First-principles data

Y2ScP3 [I4/mmm] by DFT (r2SCAN) => nearest-neighbour bond length d(Sc–P) 2.71 Å, nearest-neighbour bond length d(Y–P) 2.76 Å
Sc2S3O9 [P6_3/m, hexagonal] by DFT (r2SCAN) => nearest-neighbour bond length d(S–O) 1.52 Å, nearest-neighbour bond length d(Sc–O) 2.02 Å
PaAgTl2S4 [P2/m, monoclinic] by r2SCAN+rVV10 => nearest-neighbour bond length d(Pa–S) 2.56 Å, nearest-neighbour bond length d(Ag–S) 2.68 Å, nearest-neighbour bond length d(Tl–S) 3.12 Å
Cs2LiLuAs2 [Ibam] by r2SCAN+rVV10 => nearest-neighbour bond length d(Lu–As) 2.75 Å, nearest-neighbour bond length d(Li–As) 2.84 Å, nearest-neighbour bond length d(Cs–As) 3.60 Å
ZnPd8La3 [R3m, rhombohedral] by DFT (r2SCAN) => nearest-neighbour spacing d(Pd–Pd) 2.71 Å, nearest-neighbour bond length d(Pd–Zn) 2.71 Å, nearest-neighbour bond length d(La–Pd) 2.99 Å
ZnCu4Ni15 [P4/mmm, tetragonal] by DFT (r2SCAN) => nearest-neighbour bond length d(Ni–Cu) 2.47 Å, nearest-neighbour spacing d(Ni–Ni) 2.47 Å, nearest-neighbour bond length d(Ni–Zn) 2.48 Å
LaTaRu [P4/nmm] by DFT (r2SCAN) => nearest-neighbour bond length d(Ta–Ru) 2.58 Å, nearest-neighbour bond length d(La–Ru) 3.05 Å
MgV8(PO4)12 [P1] by r2SCAN+U => nearest-neighbour bond length d(P–O) 1.49 Å, nearest-neighbour bond length d(V–O) 1.78 Å, nearest-neighbour bond length d(Mg–O) 2.01 Å
C8H14O8 [P-1, triclinic] by r2SCAN+rVV10 => nearest-neighbour bond length d(H–O) 0.98 Å, nearest-neighbour bond length d(C–H) 1.09 Å, nearest-neighbour bond length d(C–O) 1.21 Å
C24H42As2Br2Pd [P-1] by r2SCAN+rVV10 => nearest-neighbour bond length d(C–H) 1.08 Å, nearest-neighbour spacing d(C–C) 1.33 Å, nearest-neighbour bond length d(C–As) 1.97 Å, nearest-neighbour bond length d(Pd–As) 2.41 Å, nearest-neighbour bond length d(Pd–Br) 2.45 Å
Au2Mg7 [P-3m1, trigonal] by DFT (r2SCAN) => nearest-neighbour bond length d(Mg–Au) 2.69 Å, nearest-neighbour spacing d(Mg–Mg) 2.87 Å
Li4CoHfO6 [C2] by r2SCAN+U => nearest-neighbour bond length d(Co–O) 1.90 Å, nearest-neighbour bond length d(Li–O) 1.96 Å, nearest-neighbour bond length d(Hf–O) 2.07 Å
Zn2IrSi [P6_3/mmc, hexagonal] by DFT (r2SCAN) => nearest-neighbour bond length d(Ir–Si) 2.34 Å, nearest-neighbour spacing d(Zn–Zn) 2.63 Å
BeMo4B3 [Pmm2, orthorhombic] by DFT (r2SCAN) => nearest-neighbour spacing d(B–B) 1.86 Å, nearest-neighbour bond length d(Be–B) 1.92 Å, nearest-neighbour bond length d(Mo–B) 2.33 Å, nearest-neighbour bond length d(Mo–Be) 2.34 Å
Pd12FeHf3 [P4/mmm, tetragonal] by DFT (r2SCAN) => nearest-neighbour bond length d(Fe–Pd) 2.75 Å, nearest-neighbour spacing d(Pd–Pd) 2.75 Å, nearest-neighbour bond length d(Hf–Pd) 2.76 Å
AlGaPd6Ba2 [R-3m, rhombohedral] by DFT (r2SCAN) => nearest-neighbour bond length d(Pd–Al) 2.44 Å, nearest-neighbour bond length d(Pd–Ga) 2.54 Å, nearest-neighbour bond length d(Ba–Pd) 3.24 Å